| formula | system | functional | remark | result |
|---|---|---|---|---|
| Si(100)-(2×1) with two H per dimer, one on each dimer atom | reaction C4H10O3P* + H2 → BuPO3H2 + H* at a full inhibitor layer of butylphosphonic acid (bound by BuPO3H2 + H* → PC4H10O3* + H2; 5.1 per nm²), surface cell area 1.18 nm², p = 10 Pa | transition-state theory on r2SCAN+rVV10 | this method missed its lab check on layers' densities and losses; an upper limit; from a constrained structure, not a true saddle; with estimated vibrations | log10 of the net rate per site in s⁻¹, ignoring competing reactions (150 °C) -28.0; log10 of the net rate per site in s⁻¹, ignoring competing reactions (250 °C) -21.9; log10 of the net rate per site in s⁻¹, ignoring competing reactions (350 °C) -17.7; log10 of the net rate per site in s⁻¹, ignoring competing reactions (450 °C) -14.7 |
| TiN(111) with θ(O) = 1 at the next N sites and θ(H) = 1/3 on top of the O | reaction O-H* + Hf(MeCp)2Me2 → O-Hf(MeCp)Me2* + MeCpH (Hf(MeCp)2Me2 = dimethylbis(methylcyclopentadienyl)hafnium), surface cell area 1.62 nm², p = 10 Pa | transition-state theory on rev-vdW-DF2//r2SCAN+rVV10 | this method missed its lab check on sticking probabilities; a higher saddle may lie on the way; an unconfirmed saddle; with estimated vibrations | log10 of the net rate per site in s⁻¹, ignoring competing reactions (150 °C) -9.5; log10 of the net rate per site in s⁻¹, ignoring competing reactions (250 °C) -8.0; log10 of the net rate per site in s⁻¹, ignoring competing reactions (350 °C) -6.9; log10 of the net rate per site in s⁻¹, ignoring competing reactions (450 °C) -6.2 |
| bare cubic TaN(100), distorted | reaction MoO2Cl2 → MoO2Cl* + Cl* at a full inhibitor layer of pyridine (bound by pyridine → C5H4N* + ½ H2; 5.2 per nm²), less one molecule per cell,, 1.54 nm² cell, gas at 10 Pa | transition-state theory on optB88-vdW//r2SCAN+rVV10 | not checked against measurements; a lower path may exist; from a constrained structure, not a true saddle; its electronic state is in doubt; the ideal slab's distortion is peculiar to this cell; the product can fall back, so it assumes a further step that takes 1 s; the top may be a constrained point on the way into the layer; with estimated vibrations | log10 of the net rate per site in s⁻¹, ignoring competing reactions (250 °C) -7.0; log10 of the net rate per site in s⁻¹, ignoring competing reactions (400 °C) -3.1; log10 of the net rate per site in s⁻¹, ignoring competing reactions (550 °C) -2.3 |
| amorphous SiO₂ film surface with an areal OH density of 4.1/nm² | reaction [C7H5O2]* + MoCl5 → Cl* + [C7H5O2]MoCl4 at a full inhibitor layer of benzoic acid (bound by PhCOOH + OH* → C7H5O2* + H2O; 3.4 per nm²), less one molecule per cell,, surface cell area 1.45 nm², p = 10 Pa | transition-state theory on optB88-vdW//r2SCAN+rVV10 | not checked against measurements; one patch of a glass that a learned potential made; the slab has a lower form; with estimated vibrations | log10 of the net rate per site in s⁻¹, ignoring competing reactions (250 °C) -7.9; log10 of the net rate per site in s⁻¹, ignoring competing reactions (400 °C) -6.3; log10 of the net rate per site in s⁻¹, ignoring competing reactions (550 °C) -5.4 |
| Ge(100)-(2×1) with two H per dimer, one on each dimer atom | reaction Ge-H* + Si2H6 → Ge-SiH2(SiH3)* + H2, surface cell area 1.28 nm², p = 10 Pa | transition-state theory on ωB97M-V//r2SCAN+rVV10 | r2SCAN+rVV10 missed its lab check on sticking probabilities; other bonds change too | log10 of the net rate per site in s⁻¹, ignoring competing reactions (150 °C) -20.2; log10 of the net rate per site in s⁻¹, ignoring competing reactions (250 °C) -16.0; log10 of the net rate per site in s⁻¹, ignoring competing reactions (350 °C) -13.1; log10 of the net rate per site in s⁻¹, ignoring competing reactions (450 °C) -11.0 |
| W(110), with half a layer of O in threefold hollows (2×1) | reaction HfCl4 → HfCl3* + Cl* at a full inhibitor layer of (dimethylamino)trimethylsilane (bound by SiMe3(NMe2) → SiC3H9* + C2H6N*; 1.2 per nm²), less one molecule per cell,, 1.70 nm² cell, gas at 10 Pa | transition-state theory on r2SCAN+rVV10 | not checked against measurements; the product can fall back, so it assumes a further step that takes 1 s; with estimated vibrations | log10 of the net rate per site in s⁻¹, ignoring competing reactions (150 °C) 0.1; log10 of the net rate per site in s⁻¹, ignoring competing reactions (250 °C) 0.1; log10 of the net rate per site in s⁻¹, ignoring competing reactions (350 °C) 0.1 |
| β-Si₃N₄(0001) with 6.0 OH/nm² and 6.0 NH/nm² | reaction O-H* + Ru(C6H6)(chd) → O-Ru(chd)(C6H6·H)* (Ru(C6H6)(chd) = (benzene)(1,3-cyclohexadiene)ruthenium), surface cell area 1.50 nm², p = 10 Pa | transition-state theory on r2SCAN+rVV10 | this method missed its lab check on sticking probabilities; a lower path may exist; the product can fall back, so it assumes a further step that takes 1 s; the slab has a lower form; with estimated vibrations | log10 of the net rate per site in s⁻¹, ignoring competing reactions (150 °C) -19.8; log10 of the net rate per site in s⁻¹, ignoring competing reactions (250 °C) -18.9; log10 of the net rate per site in s⁻¹, ignoring competing reactions (350 °C) -18.3; log10 of the net rate per site in s⁻¹, ignoring competing reactions (450 °C) -17.8 |
| bare molybdenum(110) | reaction Ru(tmm)(CO)3 → Ru(tmm)(CO)3* (between the inhibitors; Ru(tmm)(CO)3 = tricarbonyl(trimethylenemethane)ruthenium) at a full inhibitor layer of bis(dimethylamino)dimethylsilane (bound by SiMe2(NMe2)2 → SiC6H17N2* + ½ H2; 2.0 per nm²), surface cell area 1.54 nm², p = 10 Pa | transition-state theory on r2SCAN+rVV10 | not checked against measurements; from a constrained structure, not a true saddle; the inhibitors move aside, over an unknown barrier; the top may be a constrained point on the way into the layer; with estimated vibrations | log10 of the net rate per site in s⁻¹, ignoring competing reactions (150 °C) 1.0; log10 of the net rate per site in s⁻¹, ignoring competing reactions (250 °C) 0.4; log10 of the net rate per site in s⁻¹, ignoring competing reactions (350 °C) -0.1 |
| disordered RuO2 layer on Ru(0001), with 3.8 OH per nm² (a model of ruthenium's native oxide), carrying the product of O-H* + MoOF4 → O-MoOF3* + HF | reaction MoOF3* + H2 → MoHF3(OH)*, surface cell area 1.57 nm², p = 10 Pa | transition-state theory on optB88-vdW//r2SCAN+rVV10 | not checked against measurements; its electronic state is in doubt; one patch of a glass that a learned potential made; the product can fall back, so it assumes a further step that takes 1 s; with estimated vibrations | log10 of the net rate per site in s⁻¹, ignoring competing reactions (150 °C) -24.7; log10 of the net rate per site in s⁻¹, ignoring competing reactions (250 °C) -22.2; log10 of the net rate per site in s⁻¹, ignoring competing reactions (350 °C) -20.6; log10 of the net rate per site in s⁻¹, ignoring competing reactions (450 °C) -19.4 |
| amorphous HfO₂ film surface with an areal OH density of 6.7/nm² | reaction O-[C4H12NSi]* + MoO2Cl2 → O-MoO2Cl* + [C4H12NSi]Cl at a full inhibitor layer of bis(dimethylamino)dimethylsilane (bound by SiMe2(NMe2)2 + H* → SiC4H12N* + C2H7N; 1.7 per nm²), less one molecule per cell,, surface cell area 1.19 nm², p = 10 Pa | transition-state theory on optB88-vdW//r2SCAN+rVV10 | not checked against measurements; one patch of a glass that a learned potential made; with estimated vibrations | log10 of the net rate per site in s⁻¹, ignoring competing reactions (250 °C) -6.0; log10 of the net rate per site in s⁻¹, ignoring competing reactions (400 °C) -4.5; log10 of the net rate per site in s⁻¹, ignoring competing reactions (550 °C) -3.8 |
| hydroxylated hexagonal La2O3(0001), with 10.0 OH per nm² | reaction O-H* + HfCl4 → O-HfCl3* + HCl at a full inhibitor layer of butanethiol (bound by BuSH + OH* → C4H9S* + H2O; 5.8 per nm²), less one molecule per cell,, 1.20 nm² cell, gas at 10 Pa | transition-state theory on r2SCAN+rVV10 | not checked against measurements; from a constrained structure, not a true saddle; the separated products may be too high; the slab has a lower form; the surface has many forms, and lower ones may exist; the true top may be higher; with estimated vibrations | log10 of the net rate per site in s⁻¹, ignoring competing reactions (150 °C) -0.4; log10 of the net rate per site in s⁻¹, ignoring competing reactions (250 °C) -0.4; log10 of the net rate per site in s⁻¹, ignoring competing reactions (350 °C) -0.4 |
| bare Cu(111) | reaction Co(CO)3(NO) → Co(CO)2(NO)* + CO* at a full inhibitor layer of aniline (bound by aniline → C6H6N* + ½ H2; 5.4 per nm²), less one molecule per cell,, 1.48 nm² cell, gas at 10 Pa | transition-state theory on rev-vdW-DF2//r2SCAN+rVV10 | not checked against measurements; the product can fall back, so it assumes a further step that takes 1 s; the top may be a constrained point on the way into the layer; with estimated vibrations | log10 of the net rate per site in s⁻¹, ignoring competing reactions (150 °C) -29.1; log10 of the net rate per site in s⁻¹, ignoring competing reactions (250 °C) -26.0; log10 of the net rate per site in s⁻¹, ignoring competing reactions (350 °C) -23.9 |
| amorphous Al₂O₃ film surface with an areal OH density of 7.2/nm² | reaction O-H* + MoCl5 → O-MoCl4* + HCl at a full inhibitor layer of trimethoxy(phenyl)silane (bound by SiPh(OMe)3 + H* → SiC8H11O2* + CH4O; 1.8 per nm²), less one molecule per cell,, surface cell area 1.11 nm², p = 10 Pa | transition-state theory on optB88-vdW//r2SCAN+rVV10 | not checked against measurements; one patch of a glass that a learned potential made; the slab has a lower form; with estimated vibrations | log10 of the net rate per site in s⁻¹, ignoring competing reactions (250 °C) 4.1; log10 of the net rate per site in s⁻¹, ignoring competing reactions (400 °C) 4.1; log10 of the net rate per site in s⁻¹, ignoring competing reactions (550 °C) 4.0 |
| hydroxylated m-ZrO₂(1̄11) slab carrying 4.5 bridging OH per nm² | reaction Ru(acac)2(CO)2 → RuC12H14O6* (in which its C bonds to the surface's O; Ru(acac)2(CO)2 = bis(acetylacetonato)dicarbonylruthenium), surface cell area 1.33 nm², p = 10 Pa | transition-state theory on rev-vdW-DF2//r2SCAN+rVV10 | this method missed its lab check on sticking probabilities; crowded by its periodic images; includes a rearrangement of the surface; the adsorbed molecule has a nearly broken bond; the saddle may be that of another motion; with estimated vibrations | log10 of the net rate per site in s⁻¹, ignoring competing reactions (150 °C) -18.2; log10 of the net rate per site in s⁻¹, ignoring competing reactions (250 °C) -14.4; log10 of the net rate per site in s⁻¹, ignoring competing reactions (350 °C) -12.6; log10 of the net rate per site in s⁻¹, ignoring competing reactions (450 °C) -11.4 |
| bare ruthenium(0001) | reaction Ru(tmm)(CO)3 → C7H5O3Ru* + H* (by C-H scission; Ru(tmm)(CO)3 = tricarbonyl(trimethylenemethane)ruthenium) at a full inhibitor layer of 1-hexene (bound by BuCHCH2 → C6H11* + ½ H2; 4.4 per nm²), surface cell area 1.57 nm², p = 10 Pa | transition-state theory on rev-vdW-DF2//r2SCAN+rVV10 | not checked against measurements; an unconfirmed saddle; assumes that the H is carried off; the inhibitors move aside, over an unknown barrier; with estimated vibrations | log10 of the net rate per site in s⁻¹, ignoring competing reactions (150 °C) -22.5; log10 of the net rate per site in s⁻¹, ignoring competing reactions (250 °C) -18.4; log10 of the net rate per site in s⁻¹, ignoring competing reactions (350 °C) -15.6 |
| O-MoO₂Br*-bearing amorphous Ta₂O₅ surface with 4.7 OH per nm², made by O-H* + MoO₂Br₂ → O-MoO₂Br* + HBr | reaction MoO2Br* + H2 → MoHO2* + HBr, surface cell area 1.27 nm², p = 10 Pa | transition-state theory on ωB97M-V//r2SCAN+rVV10 | not checked against measurements; one patch of a glass that a learned potential made; the adsorbed and transition states count from slightly different forms of the surface; the precursor's own reaction is doubtful; the slab has a lower form | log10 of the net rate per site in s⁻¹, ignoring competing reactions (150 °C) -16.7; log10 of the net rate per site in s⁻¹, ignoring competing reactions (250 °C) -13.0; log10 of the net rate per site in s⁻¹, ignoring competing reactions (350 °C) -10.5; log10 of the net rate per site in s⁻¹, ignoring competing reactions (450 °C) -8.7 |
| bare platinum(111) | reaction C4H9S* → C4H9* + S* at a full inhibitor layer of butanethiol (bound by BuSH → C4H9S* + ½ H2; 5.4 per nm²), A = 1.67 nm² per cell | transition-state theory on rev-vdW-DF2//r2SCAN+rVV10 | r2SCAN+rVV10 missed its lab check on layers' densities and losses; the loss may only thin the layer; the product can fall back, so it assumes a further step that takes 1 s; the products may lie far above their lowest places; the reference surface relaxed to a lower form; with estimated vibrations | log10 of the net rate per site in s⁻¹, ignoring competing reactions (150 °C) -1.0; log10 of the net rate per site in s⁻¹, ignoring competing reactions (250 °C) -0.9; log10 of the net rate per site in s⁻¹, ignoring competing reactions (350 °C) -0.9; log10 of the net rate per site in s⁻¹, ignoring competing reactions (450 °C) -0.8 |
| bare NiSi(010), in the setting Pnma, whose b is the shortest axis | reaction Hf(NMe2)4 → Hf(NMe2)3* + NMe2* (with further changes of bonds; Hf(NMe2)4 = tetrakis(dimethylamido)hafnium), 1.13 nm² cell, gas at 10 Pa | transition-state theory on rev-vdW-DF2//r2SCAN+rVV10 | this method missed its lab check on sticking probabilities; a lower path may exist; crowded by its periodic images; other bonds change too; the product can fall back, so it assumes a further step that takes 1 s; the slab has a lower form | log10 of the net rate per site in s⁻¹, ignoring competing reactions (150 °C) 1.8; log10 of the net rate per site in s⁻¹, ignoring competing reactions (250 °C) 2.5; log10 of the net rate per site in s⁻¹, ignoring competing reactions (350 °C) 2.1; log10 of the net rate per site in s⁻¹, ignoring competing reactions (450 °C) 1.3 |